Computed values

| compound | space group | theory | energy cost of the most favourable interchange of two atoms of different species [eV] |
|---|---|---|---|
| Ga2Cd3Te6 | C2 | r²SCAN | 0.23 |
| W3Mn3C | Fd-3m | r²SCAN | 0.60 |
| Lu2CoRu3 | R-3m | r²SCAN | 0.00 |
| ErCd3 | Cmcm | r²SCAN | 1.65 |
| Os4ThB4 | P4_2/n | r²SCAN | 3.69 |
| ScAgBaTe3 | Cmcm | r²SCAN | 0.96 |
| RbGe3As3 | Pnma | r²SCAN | 0.31 |
| IrGe | Pnma | r²SCAN | 2.89 |
| Sc3SbSe2 | C2/c | r²SCAN+rVV10 | 6.97 |
| TiFeNi6 | P4/mmm | r²SCAN | -0.05 |
| InGeSe3 | P-31m | r²SCAN+rVV10 | 1.88 |
| SnNi9Sr2 | Cmmm | r²SCAN | 0.08 |